First-principles data

entrance-channel complex of the gas-phase ReF6 + Al(CH3)2Cl → ReClF5 + Al(CH3)2F exchange reaction, S = 1/2 by ωB97X-D3(BJ) -> distance between the Re and F atoms whose bond is broken in the reaction 1.90 Å, Re-F Mayer bond order (bond broken by the reaction) 0.76, distance between the Al and Cl atoms whose bond is broken in the reaction 2.14 Å, Al-Cl Mayer bond order (bond broken by the reaction) 1.05, Re-Cl bond distance (bond that forms during the reaction) 3.95 Å, Mayer bond order of the Re–Cl bond formed in the reaction 0.04